Within DFT (r2SCAN), TlAlF4 (P4/mmm, tetragonal) is found to have an electric field gradient (EFG) V_zz at thallium nuclei of 3.86 ×10²¹ V/m², an EFG asymmetry (Tl) of 0.00, an electric field gradient (EFG) V_zz at aluminum nuclei of -2.29 ×10²¹ V/m², an EFG asymmetry (Al) of 0.00, a magnitude of C_Q(Al) of 8.10 MHz and a maximum aluminum nuclear quadrupole resonance (NQR) frequency of 2.43 MHz.
Within r2SCAN+rVV10, TlCuI2Br6 (P-1, triclinic) is found to have a magnitude of m_s(Cu) with SOC of 0.37 Bohr magnetons.
Within DFT (r2SCAN), Ti6Ga2C (P4/mmm, tetragonal) is found to have a volume-normalised absorption cross-section of a small spherical particle in water over 400–700 nm of 13 μm²/μm³ and a volume-normalised absorption cross-section of a small spherical particle in water over 700–1350 nm of 5.0 μm²/μm³.
CoPa2S6 (P21/c, monoclinic) was studied in r2SCAN shifted to the HSE06 gap, where its refractive index for 589 nm light polarised at an angle of 7° to the a-axis equals 3.92, its index of refraction along b at a wavelength of 589 nm equals 3.90 and its index of refraction at 589 nm almost perpendicular to the ab-plane equals 4.08.
Within DFT (r2SCAN), Sc4GaAlO (Cmcm, orthorhombic) is found to have a Sc 3d contribution to N(E_F) in states per eV per Sc atom of 0.30, a Ga 4s contribution to N(E_F) in states per eV per Ga atom of 0.004, a Ga 4p contribution to N(E_F) in states per eV per Ga atom of 0.065, an Al 3p contribution to N(E_F) in states per eV per Al atom of 0.082 and an O 2p contribution to N(E_F) in states per eV per O atom of 0.009.
Within DFT (r2SCAN), Cr3Ga (Pm-3n, cubic) is found to have a 11 component of the elastic stiffness tensor in Voigt notation of 184 GPa, a 12 component of the elastic stiffness tensor in Voigt notation of 46.4 GPa and a 44 component of the elastic stiffness tensor in Voigt notation of 71.8 GPa.
Within r2SCAN shifted to the HSE06 gap, Li2NdPmSe4 (P2/m, monoclinic) (remark: 4f levels left out) is found to have a calculated onset–gap separation (E_onset − E_gap) of 0.95 eV, a direct optical absorption onset E_onset at 10 μm⁻¹ of 3.17 eV, an optical absorption coefficient for vertical transitions at a wavelength of 589 nm of 0.00 per μm and a photovoltaic efficiency limit of a 0.5 μm film from direct optical transitions of 2.5 %.
Within DFT (r2SCAN), Sc4PdAg2Al (R-3m) is found to have a Sc 3d PDOS per atom integrated over occupied states of 1.8, a centre of gravity of the occupied Sc 3d states with respect to the Fermi energy of -1.88 eV, a Pd 4d PDOS per atom integrated over occupied states of 9.3, a centre of gravity of the occupied Pd 4d states with respect to the Fermi energy of -3.60 eV, an Ag 4d PDOS per atom integrated over occupied states of 9.7 and a centre of gravity of the occupied Ag 4d states with respect to the Fermi energy of -5.48 eV.